r2SCAN gives a (111)-oriented CaGa4O7 surface [C2/c, no. 15] a surface energy of 1.09 J/m².
r2SCAN gives a (331)-oriented Sc2Ir6B surface [Fm-3m, no. 225] a surface energy of 2.80 J/m².
r2SCAN predicts that a (110)-oriented ordered Hg0.75Zn0.25Te surface [I-42m, no. 121] has a surface energy of 0.19 J/m².
r2SCAN predicts that a (103)-oriented NdZnSbO surface [P4/nmm, no. 129] (remark: may be polar) has a surface energy of 0.75 J/m².
PBEsol gives a (221)-oriented Li2PdIn surface [F-43m, no. 216] a surface energy of 0.93 J/m².
r2SCAN+U gives a (100)-oriented α-BaCr2O7 surface (without spin polarization) (remark: perhaps lowered by a distortion) a surface energy of 0.34 J/m².
r2SCAN+rVV10 gives a (11-1)-oriented double perovskite Ca2InTaO6 surface a surface energy of 1.56 J/m².
r2SCAN+rVV10 gives a (130)-oriented Cd3Te2Se surface [Imm2, no. 44] a surface energy of 0.47 J/m².
r2SCAN+rVV10 predicts that a (10-14)-oriented SrHfSb2 surface [R-3m, no. 166] has a surface energy of 0.63 J/m².
r2SCAN gives a (10-10)-oriented YAuO2 surface [P63/mmc, no. 194] a surface energy of 0.81 J/m².
r2SCAN+rVV10 gives a (111)-oriented Cu4TiTe4 surface [P-43m, no. 215] a surface energy of 0.53 J/m².
r2SCAN predicts that a (10-12)-oriented WC-type HfS surface [P-6m2, no. 187] has a surface energy of 1.74 J/m².
r2SCAN+rVV10 gives the (111) surface of MgNiIn4 [P4/mmm] (no spin) (remark: perhaps lowered by a distortion) a surface energy of 0.82 J/m².
r2SCAN predicts that a (111)-oriented TiRhSi surface [Pnma, no. 62] has a surface energy of 2.33 J/m².
r2SCAN predicts that a (121)-oriented perovskite SrCeO3 surface has a surface energy of 0.93 J/m².
r2SCAN+rVV10 predicts that a (0001)-oriented La3MgBi5 surface [P63/mcm, no. 193] has a surface energy of 0.71 J/m².